DFT results

## a free-standing (-111) film of 5 cation layers cut from monoclinic (P21/c) HfO2, at +3% biaxial strain, bare
r²SCAN+rVV10 results
remark: not checked against measurements
average cation Bader charge in cation layer 1 from the surface (averaged over both surfaces): 2.63 e
average cation Bader charge in cation layer 2 from the surface (averaged over both surfaces): 2.67 e
average cation Bader charge in cation layer 3 from the surface (averaged over both surfaces): 2.66 e

## a free-standing (110) film of 8 cation layers cut from polar orthorhombic (Pca21) Hf0.5Zr0.5O2, polar axis c, Hf and Zr in alternate planes, with 1 × (3 O replaced by 2 N) on each face per 37 Å² cell
r²SCAN+rVV10 results
remark: not checked against measurements
avg. cation Bader charge, cation layer no. 1 from higher-vacuum-level surface: 2.46 e
avg. cation Bader charge, cation layer no. 2 from higher-vacuum-level surface: 2.57 e
avg. cation Bader charge, cation layer no. 3 from higher-vacuum-level surface: 2.66 e
avg. cation Bader charge, cation layer no. 4 from higher-vacuum-level surface: 2.67 e
avg. cation Bader charge, cation layer no. 5 from higher-vacuum-level surface: 2.67 e
avg. cation Bader charge, cation layer no. 6 from higher-vacuum-level surface: 2.64 e

## vacuum-separated ZrO2 (100) slab containing 6 cation layers and constructed from the monoclinic structure (space group P21/c), O → NH substitution, 1 per 28 Å² on each side
r²SCAN+rVV10 results
remark: not checked against measurements
average cation Bader charge in cation layer 1 from the surface (averaged over both surfaces): 2.53 e
average cation Bader charge in cation layer 2 from the surface (averaged over both surfaces): 2.62 e
average cation Bader charge in cation layer 3 from the surface (averaged over both surfaces): 2.67 e